Calculated properties

1. Sn segregated at the Σ5 (310)[001] symmetric tilt grain boundary in fcc Rh, X_Rh substitutional at the GB, distance to GB plane 2.9 Å, one X atom per 0.91 nm²: DFT-r2SCAN (remark: this method missed its lab check) segregation energy from a substitutional site in bulk Rh (negative if bound) -0.02 eV